compound; symmetry; theory; volume [Å3/atom]
Nb3Ta3Ti; P2_1/m; r2SCAN; 17.9
FeGaTi; P-62m; r2SCAN; 14.1
TaAgAu2; P4/mmm; r2SCAN; 17.4
AuFePd2; P4/mmm; r2SCAN; 15.1
NbOTiZr2; P4/mmm; r2SCAN; 16.8
As3La2Ni4P; P-4m2; r2SCAN; 16.6
C28H28N2O8; P-1; r2SCAN+rVV10; 9.2
O4PbU; C2/c; r2SCAN; 16.2